First-principles data

Compound & Symmetry & Functional & Result \\
\hline
tetragonal Fe3Pd12Al & P4/mmm & DFT-r2SCAN & nearest neighbours (Fe–Pd) 2.71 Å; nearest neighbours (Pd–Pd) 2.72 Å; nearest neighbours (Pd–Al) 2.73 Å \\
FeIr5In4 & P4/mmm & DFT-r2SCAN & sizes of spin moments (with spin-orbit coupling, Fe) 3.39 μB \\